Computed values

DFT (r2SCAN) gives TeSe3O12 (space group P2) (remark: without LO-TO splitting) a highest-frequency Γ mode without LO–TO splitting of 780 cm⁻¹. DFT-PBEsol predicts that Ti4MoCu3 (space group P4/mmm, no. 123) has a speed of sound (shear waves, polycrystal) of 2.560 km s⁻¹ and a Debye temperature from elastic constants of 352.9 K. hybrid DFT (HSE06) gives InGa2P2As (space group I-4m2, no. 119) a calculated E_g of 1.60 eV. DFT (r2SCAN) gives Ti4RhCu (space group Cmmm, no. 65) a ΔE_f of -0.39 eV per atom.